Simulation summary

Compound & Case & Functional & Remark & Gallium-69 contact hyperfine constant [MHz] & b(⁶⁹Ga) (axial hf term, A∥ = a + 2b) [MHz] \\
\hline
GaN & $\mathrm{B_{Ga}}$-$\mathrm{Zn_{Ga}}$ complex, charge 0, spin 1/2, about C1 symmetry, nucleus: Ga with 4 N at 1.89 to 1.95 Å, 1.94 Å from the atom with the most spin & DD-PBE0 on HSE06 geometries & the isotropic part lacks core polarization & -92.6 & 1.04 \\